DFT results

At the r²SCAN level, Zn₃Al₂S₆ (R3) shows a powder SHG coefficient of 3.38 pm/V, a maximum SHG coefficient d for parallel pump and harmonic polarizations of 4.59 pm/V and a nonlinear optical Miller delta δM of 0.056 pm/V. According to r²SCAN, CaAgBiF6 (P42nm) has a powder SHG coefficient of 0.55 pm/V, a maximum SHG coefficient d for parallel pump and harmonic polarizations of 1.28 pm/V and a nonlinear optical Miller delta δM of 0.152 pm/V. At the r²SCAN level, HfP₂S₆ (Fdd2) shows a powder SHG coefficient of 8.65 pm/V, a maximum SHG coefficient d for parallel pump and harmonic polarizations of 14.6 pm/V and a nonlinear optical Miller delta δM of 0.159 pm/V. According to r²SCAN, Ca₂MgP₂ (Cmc2₁) has a powder SHG coefficient of 5.43 pm/V, a maximum SHG coefficient d for parallel pump and harmonic polarizations of 9.71 pm/V and a nonlinear optical Miller delta δM of 0.024 pm/V.